First-principles data

Compound; Space group; Method; Remark; net magnetic moment μ [μB per atom]
GaGe4As; P3m1; r2SCAN+rVV10; -; 0.00
Bi3ScO7; C222_1; r2SCAN; -; 0.00
Ti8NbGa2SbH3; P4/mmm; PBEsol; -; 0.00
Al2SeO6; P42/mnm; r2SCAN; -; 0.00
In2TiS5; P-1; r2SCAN+rVV10; -; 0.00
Cs4Cd2GeSiTe8; P-42m; r2SCAN+rVV10; -; 0.00
Fe(OH)F; R3m; r2SCAN+rVV10; the magnetic order is undecided; 0.00
KTl2Pt2Ir3Te10; C2/m; r2SCAN; -; 0.00
Al3B; P-3m1; r2SCAN; -; 0.00
Ba2FeSbO6; Fm-3m; r2SCAN+U; -; 0.00
Cs2ZnSnTe4; I-42m; r2SCAN+rVV10; -; 0.00
Ca; I4/mmm; r2SCAN; -; 0.00
Mg3Te2I2; P-3m1; r2SCAN+rVV10; -; 0.00
SnW2O6; P42/mnm; r2SCAN+U; -; 0.00
Cs2AgNbTe4; Fddd; r2SCAN; -; 0.00
Mg2Pt; P6_222; r2SCAN; -; 0.00
Zn3As2 (zinc arsenide); I4_1/acd; r2SCAN+rVV10; -; 0.00
alpha-cristobalite SiO2; P41212; HSE06; -; 0.00
NaGdFe2Ti4O12; P4_2mc; r2SCAN+U; the magnetic order is undecided; 0.75
Li8Mn8Ga9SbTe24; I-4m2; HSE06; the magnetic order is undecided; 0.00
Cu3Ga3Al; P-3m1; PBEsol; -; 0.00
ordered Ga0.6Al1.4Se3; Cm; r2SCAN; -; 0.00
Mn3FeAs2; P4mm; r2SCAN; -; 1.02
Ti2TaNbO8; P1; r2SCAN+U; the magnetic order is undecided; 0.17